* KGaO2 (space group Pna21), temperature: 300, mass of: K, mass: 85.5: Boltzmann equation in r2SCAN, with K's mass set to 85.5 Tr(κ_ph)/3 at T = 300 K from the phonon Boltzmann equation at the r2SCAN level, with one atomic species assigned a different mass 1.57 W/mK, lattice thermal conductivity along the most conductive direction at 300 K (BTE, r2SCAN, atomic mass of one element changed) 1.96 W/mK, smallest principal component of the lattice thermal conductivity tensor at 300 K from the Boltzmann transport equation with r²SCAN and a modified mass for one element 1.27 W/mK, lattice thermal conductivity anisotropy κ_max/κ_min at 300 K with one element's mass changed (BTE, r2SCAN) 1.54, orientationally averaged lattice thermal conductivity κ_l at 300 K with monoisotopic elements and mass substitution on one species (Peierls–Boltzmann equation, r2SCAN) 1.58 W/mK, average phonon linewidth-to-frequency ratio at 300 K from the r2SCAN Boltzmann transport equation with the mass of one element modified 5.7 %
* beta-PtO2 (space group Pnnm), temperature: 300, grain: 20, mass of: Pt, mass: 72.6: Boltzmann equation in r2SCAN, with Pt's mass set to 72.6 Tr(κ_ph)/3 at T = 300 K from the phonon Boltzmann equation at the r2SCAN level, with one atomic species assigned a different mass 90.52 W/mK, lattice thermal conductivity along the most conductive direction at 300 K (BTE, r2SCAN, atomic mass of one element changed) 128.08 W/mK, smallest principal component of the lattice thermal conductivity tensor at 300 K from the Boltzmann transport equation with r²SCAN and a modified mass for one element 70.57 W/mK, lattice thermal conductivity anisotropy κ_max/κ_min at 300 K with one element's mass changed (BTE, r2SCAN) 1.81, orientationally averaged lattice thermal conductivity κ_l at 300 K with monoisotopic elements and mass substitution on one species (Peierls–Boltzmann equation, r2SCAN) 91.35 W/mK, average phonon linewidth-to-frequency ratio at 300 K from the r2SCAN Boltzmann transport equation with the mass of one element modified 0.4 %
* La2GaAlO6 (space group R-3), temperature: 300, grain: 20, mass of: Ga, mass: 27.0: Boltzmann equation in r2SCAN, with Ga's mass set to 27 Tr(κ_ph)/3 at T = 300 K from the phonon Boltzmann equation at the r2SCAN level, with one atomic species assigned a different mass 5.55 W/mK, lattice thermal conductivity along the most conductive direction at 300 K (BTE, r2SCAN, atomic mass of one element changed) 6.68 W/mK, smallest principal component of the lattice thermal conductivity tensor at 300 K from the Boltzmann transport equation with r²SCAN and a modified mass for one element 4.99 W/mK, lattice thermal conductivity anisotropy κ_max/κ_min at 300 K with one element's mass changed (BTE, r2SCAN) 1.34, orientationally averaged lattice thermal conductivity κ_l at 300 K with monoisotopic elements and mass substitution on one species (Peierls–Boltzmann equation, r2SCAN) 5.56 W/mK, average phonon linewidth-to-frequency ratio at 300 K from the r2SCAN Boltzmann transport equation with the mass of one element modified 2.7 %
* PrSmO2Te (space group P4/nmm), temperature: 300, mass of: Pr, mass: 227.0: Boltzmann equation in r2SCAN, with Pr's mass set to 227 Tr(κ_ph)/3 at T = 300 K from the phonon Boltzmann equation at the r2SCAN level, with one atomic species assigned a different mass 5.63 W/mK, lattice thermal conductivity along the most conductive direction at 300 K (BTE, r2SCAN, atomic mass of one element changed) 7.49 W/mK, smallest principal component of the lattice thermal conductivity tensor at 300 K from the Boltzmann transport equation with r²SCAN and a modified mass for one element 1.93 W/mK, lattice thermal conductivity anisotropy κ_max/κ_min at 300 K with one element's mass changed (BTE, r2SCAN) 3.88, orientationally averaged lattice thermal conductivity κ_l at 300 K with monoisotopic elements and mass substitution on one species (Peierls–Boltzmann equation, r2SCAN) 5.73 W/mK, average phonon linewidth-to-frequency ratio at 300 K from the r2SCAN Boltzmann transport equation with the mass of one element modified 1.4 %
* Mg4HgO5 (space group R-3m), temperature: 300, mass of: Hg, mass: 24.3: Boltzmann equation in r2SCAN, with Hg's mass set to 24.3 Tr(κ_ph)/3 at T = 300 K from the phonon Boltzmann equation at the r2SCAN level, with one atomic species assigned a different mass 17.54 W/mK, lattice thermal conductivity along the most conductive direction at 300 K (BTE, r2SCAN, atomic mass of one element changed) 20.73 W/mK, smallest principal component of the lattice thermal conductivity tensor at 300 K from the Boltzmann transport equation with r²SCAN and a modified mass for one element 11.17 W/mK, lattice thermal conductivity anisotropy κ_max/κ_min at 300 K with one element's mass changed (BTE, r2SCAN) 1.86, orientationally averaged lattice thermal conductivity κ_l at 300 K with monoisotopic elements and mass substitution on one species (Peierls–Boltzmann equation, r2SCAN) 18.47 W/mK, average phonon linewidth-to-frequency ratio at 300 K from the r2SCAN Boltzmann transport equation with the mass of one element modified 1.1 %